Compound	Case	Theory	Result
2×1 reconstruction of the clean Si(001) surface	reaction C2H2(g) → C2H2* (addition to dangling bonds; one C atom bonds to each site) at neighbouring atoms of two dimers in one row (bare Ge and bare Ge), 2.36 nm² surface cell	r2SCAN+rVV10	ΔE$_{ZPE}$ of the intrinsic activation barrier (adsorbed state → TS) -0.02 eV; zero-point energy correction to the transition-state energy relative to the separated reactants 0.01 eV; zero-point correction to E$_{ads}$ before reaction 0.03 eV
Si(110), with one H on each top Si atom	etch step (*Si)(*SiH)2SiH + CF2(g) → (*Si)(*SiH)SiH-CF2-*SiH (CF2 inserting into the Si-Si chain bond), 1.25 nm² cell	r2SCAN+rVV10	vibrational zero-point correction to ΔE‡ with respect to the pre-reaction adsorption complex 0.04 eV; ZPE correction to the transition-state energy relative to the separated reactants 0.07 eV; ΔZPE for reactant adsorption 0.02 eV; ZPE(product) − ZPE(separated reactants) 0.11 eV